Simulation summary

Within HSE06, a P atom occupying a N lattice site (P_N) in AlN (charge +1, spin 1/2, about C3v symmetry, nucleus: Al with 4 N at 1.90 to 1.91 Å, 3.1 Å from the atom with the most spin) (remark: the isotropic part lacks core polarization) is found to have an isotropic hyperfine parameter a for ²⁷Al of 6.24 MHz and a ²⁷Al dipolar hyperfine coupling b (A_∥ = a_iso + 2b) of 0.21 MHz.